{"compound": "Mo2ZrHf3Si4", "space_group": "Amm2", "method": "r2SCAN", "calculated band-gap energy [eV]": 0.00}
{"compound": "CoFe7", "space_group": "I4/mmm", "system": "(1 0 0) slab, slab thickness = 5.9 Å", "method": "r2SCAN", "calculated band-gap energy [eV]": 0.00}
{"compound": "Ni2Co2Ru3", "space_group": "Cm", "system": "(0 1 0) slab, slab thickness = 6.4 Å", "method": "HISS", "calculated band-gap energy [eV]": 0.00}
{"compound": "Cd5S3Te2", "space_group": "R3m", "lab value": "CdS0.6Te0.4 (alloy): optical gap = 1.54 eV (film, direct allowed transition, Tauc plot)", "method": "HSE06", "calculated band-gap energy [eV]": 0.69}
{"compound": "NiPt4Fe4", "space_group": "I4/mmm", "method": "PBEsol+SOC", "calculated band-gap energy [eV]": 0.00}
{"compound": "TiSc5As6", "space_group": "C2/m", "system": "(0 1 0) slab, slab thickness = 11.4 Å", "method": "PBEsol", "calculated band-gap energy [eV]": 0.00}
{"compound": "CuGeP2", "system": "slab cut parallel to the (110) plane, around 8 Å in thickness, indices relative to the ordered structure's axes, outermost P exchanged for Sb", "method": "HISS", "remark": "doubtful", "calculated band-gap energy [eV]": 0.21}
{"compound": "SnGe2", "space_group": "I4_1/amd", "system": "(1 0 1) slab, d_slab = 8.2 Å, hydrogen termination", "method": "PBEsol", "calculated band-gap energy [eV]": 0.20}